Crystal	Theory	Interfacial work of separation [J m⁻²]	Effective work of adhesion min(W_sep, 2γ_metal) [J m⁻²]	Young contact angle θ_Y [°]	Interface spacing [Å]
chromium(110) in contact with Sr-terminated strontium molybdate(IV) (001)	r2SCAN+rVV10	1.39	1.39	124	2.37